Calculated properties

At the r2SCAN-D4//ωB97X-D3(BJ) level, the gas-phase dissociation Mo(MeCp)(CO)(NO) → Mo(MeCp)(NO) + CO (remark: not checked against measurements; the double hybrid and the other functionals disagree; a ground state's spin is unsure) shows a BDE(0 K) of 2.36 eV. According to r2SCAN+rVV10//rev-vdW-DF2, Zn(C2H5) adsorbed on Rh(111) (remark: the same calculation in rev-vdW-DF2 missed its lab check; the slab's lower magnetic state isn't used) has a formation energy E_f with respect to solid zinc and gaseous CH4 and H2 of 0.64 eV. At the r2SCAN+rVV10 level, a single Co adatom on Mo(110) with Ni in a quarter of its top layer (remark: this method missed its lab check on metal adatoms; the program warned about an electronic state; the added element's arrangement is assumed) shows an adatom binding energy relative to the free atom (negative = bound) of -4.407 eV. At the rev-vdW-DF2 level, a bilayer of α-In2Se3 (fourfold side up) on α-In2Se3 (fourfold side down) sliding from AbBcA BaCcB to AbBcA CbAaC stacking (at -1% biaxial strain, sites lettered from the bottom, anions in capitals) (remark: not checked against measurements; a layer's own planes slip at some shifts, so it may keep its form only by symmetry; sensitive to the choice of valence shells) shows an Eb of 17.27 meV/Å² and a maximum interlayer shear stress of 345 MPa. According to r2SCAN, an O atom (bonded to 3 Ga; 2.04 Å from the defect) at interstitial H (charge -1; as a hydroxyl; nearest metals Ga at 2.5 Å, Ga at 2.5 Å, Ga at 2.6 Å, Ga at 2.7 Å and Ga at 2.7 Å) in non-crystalline Ga2O3 (remark: not checked against measurements; a learned potential made the glass; metals trap two of the electrons, and in HSE06 such forms are almost never as stable as charge +1; includes a lasting rearrangement of the glass; without the cell's charged background, about 0.2 eV higher per unit of positive charge; with the core hole its sign may differ) has an initial-state O 1s core-level binding energy shift relative to the O average in the defect-free film of 0.24 eV and a defect-induced initial-state shift in the O 1s binding energy of the same atom of 0.23 eV. According to transition-state theory on HSE06-D3(BJ)//r2SCAN+rVV10 with a ωB97M-V cluster correction, the etch step (*Ge)(*GeH)(*Si)Si(OH) + HF(g) → (*GeH)(*Si)SiF(OH) + *GeH (HF breaking the Si-Ge back bond) on Si0.5Ge0.5(100) fully covered by OH–Si–Ge–H dimers, with the adsorbates on alternating sides of the row (Si site with initial bond lengths Si–O 1.66 Å, Si–Si 2.36 Å, Si–Ge 2.39 and 2.47 Å, cleavage of the 2.39 Å bond, 1.22 nm² surface cell) (remark: r2SCAN+rVV10 missed its lab check on barriers; one random arrangement of the alloy) has a log10 of the reaction rate per free site in s⁻¹ from the gas phase at 1 Torr and 25 °C of -17.5, a log10 of the reaction rate per free site in s⁻¹ from the gas phase at 1 Torr and 250 °C of -8.9, a log10 of the reaction rate per free site in s⁻¹ from the gas phase at 1 Torr and 600 °C of -4.2, a log10 of the elementary-step rate constant in s⁻¹ from the adsorbed state at T = 25 °C of -17.3, a log10 of the elementary-step rate constant in s⁻¹ from the adsorbed state at T = 250 °C of -4.5 and a log10 of the elementary-step rate constant in s⁻¹ from the adsorbed state at T = 600 °C of 2.4. At the r2SCAN+rVV10 level, the reaction MoCl5 → MoCl4* + Cl* at a full inhibitor layer of (dimethylamino)trimethylsilane (bound by SiMe3(NMe2) → SiC5H14N* + ½ H2; 1.9 per nm²) on Ru(0001) (clean surface) (1.57 nm² of surface per supercell) (remark: the inhibitors move aside, over an unknown barrier) shows a Bader charge of the reacting Ru atom at the transition state of 0.08 e, a Bader charge of the reacting Mo atom at the transition state of 1.41 e and a Bader charge of the reacting Cl atom at the transition state of -0.54 e. At the r2SCAN on r2SCAN+rVV10 geometries level, a surface Cl atom (bonded to 2 Hf; 0.5 Å below the surface's top heavy atom; one of 6 alike) of chlorinated monoclinic HfO2(-111), with 2.3 terminal Cl and 6.9 bridging Cl per nm² shows a net Bader charge of the chlorine atom in the ground state of -0.65 e, a Bader charge on core-ionised Cl, counting the hole's positive charge of 0.03 e and a max–min spread in initial-state Cl 2p3/2 chemical shifts among like atoms of 0.32 eV.